Sr2Ca2Ni3F14 (P-62m); PBE+U; lattice parameter a 6.764 angstrom; unit cell dimension c 6.971 angstrom
rhombohedral Cs2FI (R-3m); DFT (PBE); lattice parameter a 4.813 angstrom; unit cell dimension c 25.04 angstrom; mass density 4.083 g/cc; avg. NN distance r_NN 3.351 angstrom; min. Cs–1NN distance 3.204 angstrom; first-shell Cs bond distance (max.) 3.204 angstrom
orthorhombic VNbO4 (Cmmm), (001) in-plane biaxial strain of +2%; r2SCAN meta-GGA; lattice parameter a 6.701 angstrom; b lattice parameter 6.811 angstrom; unit cell dimension c 2.984 angstrom; mass density 5.069 g/cc; avg. NN distance r_NN 1.999 angstrom; min. V–1NN distance 2.005 angstrom
monoclinic Sn2GeSiO8 (P2/m), (001) in-plane biaxial strain of -3%; DFT (PBEsol); lattice parameter a 4.408 angstrom; b lattice parameter 2.919 angstrom; unit cell dimension c 9.424 angstrom; mass density 6.384 g/cc; avg. NN distance r_NN 1.874 angstrom; min. Ge–1NN distance 1.896 angstrom
trigonal K2GeF6, +1% [0001] uniaxial strain; DFT (PBEsol); lattice parameter a 5.620 angstrom; unit cell dimension c 4.689 angstrom; mass density 3.429 g/cc; avg. NN distance r_NN 2.046 angstrom; min. F–1NN distance 1.820 angstrom; first-shell F bond distance (max.) 1.820 angstrom; vs observed: unstrained K2GeF6 (P-3m1): a = 5.62, c = 4.65 Å (X-ray diffraction), density 3.32 g/cm³
cubic Na3Hg (Fm-3m), under an applied pressure of 4.5 GPa; DFT (PBEsol); lattice parameter a 7.100 angstrom; mass density 5.003 g/cc; avg. NN distance r_NN 3.074 angstrom; min. Na–1NN distance 3.074 angstrom; first-shell Na bond distance (max.) 3.074 angstrom; volume change -18.02 %; vs observed: Na3Hg (α, Na3As type, P63/mmc) at ambient pressure: density 3.56 g/cm³ (307 K, X-ray density from lattice parameters)
orthorhombic WS3 (Imma), (010) in-plane biaxial strain of -1%; DFT (PBEsol); lattice parameter a 6.644 angstrom; b lattice parameter 8.198 angstrom; unit cell dimension c 5.446 angstrom; mass density 6.269 g/cc; avg. NN distance r_NN 2.298 angstrom; min. W–1NN distance 2.338 angstrom
hexagonal ordered Ge0.75Si0.25 (P-6m2), -1.5% [0001] uniaxial strain; r2SCAN meta-GGA; lattice parameter a 3.965 angstrom; unit cell dimension c 12.78 angstrom; mass density 4.694 g/cc; avg. NN distance r_NN 2.395 angstrom; min. Si–1NN distance 2.370 angstrom; first-shell Si bond distance (max.) 2.411 angstrom